First-principles data

We ran r2SCAN on Mg<sub>2</sub>SrAs<sub>2</sub> in P-3m1 and found that its magnetic moment per atom is 0.0 μB per atom. We ran perturbation theory for the dielectric response (r2SCAN) on S in R-3 and found that its high-frequency dielectric constant ε<sub>∞</sub> used in the polaron model is 5.23. When Ru<sub>5</sub>TaSc<sub>4</sub> in R-3m is calculated with r2SCAN, the E<sub>form</sub> is -0.6 eV/atom. We ran Boltzmann equation in r2SCAN on Y3CoO6 in Cmc21 and found that its off-diagonal share of the lattice thermal conductivity at 300 K from r2SCAN Boltzmann transport is 12.70 % and its average phonon broadening relative to mode frequency at 300 K from the BTE with the r2SCAN functional is 2.65 %. When scheelite-type YAsO4 in I41/a (temperature: 300, grain: 20, mass of: As, mass: 50.9) is calculated with Boltzmann equation in r2SCAN, with As's mass set to 50.9, the direction-averaged κ<sub>L</sub> (20 nm grains, 300 K, r²SCAN phonon BTE, one element's mass changed) is 4.62 W m-1 K-1. We ran first-order quasi-harmonic phonons in HSE06 (with r2SCAN's k-mesh correction) on RhHf<sub>3</sub>O in Cmcm and found that its HSE06 share of the thermal expansion from γ > 0 modes offset by γ < 0 modes at 300 K is 0.00 %, its coefficient of thermal expansion α<sub>a</sub> at 300 K calculated with the HSE06 hybrid functional is 22.4 10⁻⁶/K, its b-axis CTE (HSE06, 300 K) is 10.4 10⁻⁶/K, its thermal expansion coefficient along the c axis at 300 K (HSE06) is -1.2 10⁻⁶/K, its lowest eigenvalue of the HSE06 thermal expansion tensor α<sub>ij</sub> at T = 300 K is -1.2 10⁻⁶/K and its maximum linear thermal expansion coefficient over all directions at 300 K (HSE06) is 22.4 10⁻⁶/K. When Zn2SiTe4 in I-42m is calculated with r2SCAN+rVV10, the highest principal lattice thermal conductivity (LTC) at 300 K from an r2SCAN phonon BTE calculation is 6.83 W m-1 K-1. When Cu<sub>4</sub>Rh in I4/m is calculated with r2SCAN, the product λ⟨ω²⟩ of EPC constant and mean square phonon frequency is 41.3 meV² and the r2SCAN logarithmically averaged phonon energy ħω_log, with the spin-orbit coupling correction if any is 16.8 meV. We ran r2SCAN+U on Ti<sub>2</sub>MnMgO<sub>6</sub> in R3 and found that its largest local moment is 4.14 μ_B, its magnetization is 0.00 T and its energy gain of the FM state over the most stable alternative spin configuration is -3 meV per magnetic atom. When InBe<sub>2</sub>SbN<sub>4</sub> in Pmn2<sub>1</sub> is calculated with r2SCAN, the magnetic moment per atom is 0.0 μB per atom. We ran HSE06 on MoNa<sub>3</sub>O<sub>3</sub>F<sub>3</sub> in R3 and found that its computed band-gap energy is 5.6 eV. We ran ensemble Monte Carlo (on r2SCAN's valleys corrected by HSE06, with an input set by hand) on HgMgGe<sub>2</sub>P<sub>4</sub> in I-4 (bands: hse06, direction: fastest, kelvin: 300, field: 100, length: 50, height: 0.4) (remark: with an input chosen by hand) and found that its mean electron velocity over the first 50 nm of travel (E = 100 kV/cm) is 4.25 10⁷ cm/s and its MC-simulated electron mobility μ<sub>n</sub> along the applied field is 2200 cm²/(V s).